{"compound": "Ta substituting for Ni at the Σ5 (310)[001] symmetric tilt grain boundary in NiAl with the CsCl structure", "system": "substituting for Ni 1.4 Å from the boundary plane, one solute atom per 0.78 nm²", "method": "DFT-r2SCAN", "remark": "not checked against measurements", "segregation energy from a substitutional site in bulk NiAl (negative if bound) [eV]": -0.98}